Crystal, System, Method, Remark, min E_seg vs. substitutional solute in bulk IrAl (E_seg < 0: segregation favored) [eV]
Si substituting for Al at the Σ3 (112)[1-10] symmetric tilt grain boundary in CsCl-type IrAl, one solute atom per 0.88 nm², r²SCAN, not checked against measurements, -0.49